Q: What does r2SCAN give for cleavage along the (311) plane of CaF2 (#225) (CaF2-type, non-planar cut with the two halves interlocked by 0.82 Å, each terminated by fluorine)?
A: The constrained (uniaxial-strain) modulus M normal to the plane is 156 GPa.